Computed values

Q: What does HSE06 on r2SCAN geometries give for a Ga atom (bonded to 5 O; to 4 O without the defect; 3.68 Å from the defect) at interstitial H (charge -1; as H on metal; nearest metals Ga at 1.6 Å, Ga at 2.0 Å, Ga at 2.5 Å, Ga at 3.1 Å and Zn at 3.4 Å) in amorphous Ga-Zn oxide (Ga:Zn = 2:1) (remark: such values missed their lab check; a learned potential made the glass; usually not the lowest form at this charge)?
A: The quadrupole interaction constant C_Q of the ⁷¹Ga nucleus is 14.7 MHz.

Task: estimate the LAK on r2SCAN geometries result for a Ga atom (bonded to 5 O at 1.91 to 2.00 Å) in indium gallium oxide (amorphous, 1 In per 5 Ga) (defect-free, melt-quenched sample 6) (remark: such values missed their lab check; a learned potential made the glass).
Answer: quadrupole interaction constant C_Q of the ⁷¹Ga nucleus 14.7 MHz

Task: estimate the r2SCAN with semicore states result for a Ga atom (bonded to 5 O at 1.86 to 2.12 Å) in a-In–Ga–Zn–O with cation ratio In:Ga:Zn = 1:4:1 (defect-free, melt-quenched sample 5) (remark: such values missed their lab check; a learned potential made the glass).
Answer: quadrupole interaction constant C_Q of the ⁷¹Ga nucleus -31.6 MHz

Q: What does LAK on r2SCAN geometries give for a Ga atom (bonded to 5 O; 3.57 Å from the defect) at interstitial H (charge -1; as H on metal; nearest metals Ga at 1.5 Å, Zn at 2.1 Å, Ga at 2.5 Å, Ga at 2.8 Å and Ga at 2.9 Å) in gallium zinc oxide (amorphous, 5 Ga per 1 Zn) (remark: such values missed their lab check; a learned potential made the glass; usually not the lowest form at this charge)?
A: The quadrupole interaction constant C_Q of the ⁷¹Ga nucleus is -17.7 MHz.

Q: What does r2SCAN give for a Ga atom (bonded to 4 O; 3.34 Å from the defect) (the higher in coupling of 2 such) at an O vacancy (charge 0; the missing O was bonded to 3 Ga; nearest metals Ga at 1.4 Å, Ga at 1.5 Å, Ga at 2.3 Å, Ga at 3.3 Å and Ga at 3.3 Å) in amorphous Ga₂O₃ (a-Ga₂O₃) (remark: such values missed their lab check; a learned potential made the glass)?
A: The quadrupole interaction constant C_Q of the ⁷¹Ga nucleus is 11.9 MHz and the quadrupolar asymmetry is 0.35.

Task: estimate the LAK on r2SCAN geometries result for a Ga atom (neighbours O at 1.79, 1.89 and 1.90 Å; H at 1.53 Å; nearest metal Ga at 3.06 Å; 1.53 Å from the defect) at interstitial H (charge -1; as H on metal; nearest metals Ga at 1.5 Å, Ga at 1.9 Å, Ga at 2.8 Å, In at 3.0 Å and Ga at 3.1 Å) in amorphous In-Ga oxide (In:Ga = 1:2) (remark: such values missed their lab check; a learned potential made the glass; usually not the lowest form at this charge).
Answer: quadrupole interaction constant C_Q of the ⁷¹Ga nucleus -31.7 MHz and quadrupolar asymmetry 0.36